Computed values

* (110) WMoGe2Si2 surface (P4mm, tetragonal), 9.3 Å film: GGA-PBEsol WF 4.43 eV
* (11-20) HfZrNbN3 surface (P3m1, trigonal), 8.0 Å film: r2SCAN meta-GGA WF 3.29 eV